According to PBEsol on HSE06 geometries, hafnium-site magnesium neighboring a hydrogen interstitial defect in baddeleyite-type HfO2 (charge 0, spin 1/2, about C1 symmetry, nucleus: Mg with 6 O at 2.04 to 2.31 Å and 1 H at 2.09 Å, part of the defect, 2.56 Å from the atom with the most spin) (remark: this charge is never the stable one) has an e²qQ/h for ²⁵Mg of -4.36 MHz and a net spin within the atom's Voronoi cell of 0.002 electrons.
According to hybrid DFT (HSE06), oxygen-site phosphorus in MgO (Fm-3m) (charge 0, spin 1/2, about D3d symmetry, nucleus: Mg with 5 O at 1.95 to 2.18 Å and 1 P at 2.31 Å, 2.31 Å from the atom with the most spin, mean of 6 alike) has an e²qQ/h for ²⁵Mg of -11.7 MHz, an EFG asymmetry (Vxx − Vyy)/Vzz of 0.03, a net spin within the atom's Voronoi cell of 0.026 electrons, a Ns↑ − Ns↓ in the atom's PAW sphere of 0.002 electrons, a site-projected net spin of p character (PAW sphere) of 0.003 electrons and a d contribution to the site's PAW-sphere spin magnetisation of 0.002 electrons.
At the DD-PBE0 on HSE06 geometries level, Mg on Si's site next to interstitial H in alpha-quartz SiO2 (P3221) (charge 0, spin 1/2, about C1 symmetry, nucleus: Mg with 4 O at 1.80 to 1.99 Å, part of the defect, 1.89 Å from the atom with the most spin) shows an e²qQ/h for ²⁵Mg of -20.7 MHz and a net spin within the atom's Voronoi cell of -0.012 electrons.
According to PBEsol on HSE06 geometries, aluminum-site magnesium neighboring an aluminum vacancy defect in alpha-Al2O3 (R-3c) (charge -1, spin 1/2, about C1 symmetry, nucleus: Mg with 5 O at 1.90 to 2.07 Å, part of the defect, 3.74 Å from the atom with the most spin) (remark: the ground state is unsure) has an e²qQ/h for ²⁵Mg of 9.64 MHz and a net spin within the atom's Voronoi cell of 0.000 electrons.
At the hybrid DFT (HSE06) level, Mg on Sn's site in rutile SnO2 (P42/mnm) (charge 0, spin 1, about C2v symmetry, nucleus: Mg with 6 O at 2.01 to 2.22 Å, part of the defect, 2.22 Å from the atom with the most spin) shows an e²qQ/h for ²⁵Mg of 7.45 MHz, an EFG asymmetry (Vxx − Vyy)/Vzz of 0.00, a net spin within the atom's Voronoi cell of -0.008 electrons, a Ns↑ − Ns↓ in the atom's PAW sphere of -0.001 electrons, a site-projected net spin of p character (PAW sphere) of -0.002 electrons and a d contribution to the site's PAW-sphere spin magnetisation of -0.001 electrons.
At the PBEsol on HSE06 geometries level, Mg on C's site in C (Fd-3m) (charge 0, spin 1, about C3v symmetry, nucleus: Mg with 12 C at 1.83 to 2.56 Å, part of the defect, 1.86 Å from the atom with the most spin) (remark: not a gapped ground state in this method) shows an e²qQ/h for ²⁵Mg of -15.8 MHz and a net spin within the atom's Voronoi cell of 0.129 electrons.
According to hybrid DFT (HSE06), Mg on Si's site next to O on N's site in beta-Si3N4 (P63/m) (charge 0, spin 1/2, on the N site with 3 Si at a mean 1.74 Å, about C1 symmetry, nucleus: Mg with 3 N at 1.91 to 2.00 Å and 1 O at 1.96 Å, part of the defect, 2.0 Å from the atom with the most spin) (remark: the sign means little, as η is near 1) has an e²qQ/h for ²⁵Mg of -9.56 MHz and an EFG asymmetry (Vxx − Vyy)/Vzz of 1.
At the DD-PBE0 on HSE06 geometries level, indium-site magnesium neighboring an indium vacancy defect in bixbyite In2O3 (charge 0, spin 1, on the In site with 6 O at a mean 2.18 Å and the In site with 6 O at a mean 2.19 Å, about C1 symmetry, nucleus: Mg with 5 O at 2.00 to 2.16 Å, part of the defect, 2.84 Å from the atom with the most spin) shows an e²qQ/h for ²⁵Mg of 9.19 MHz and a net spin within the atom's Voronoi cell of 0.002 electrons.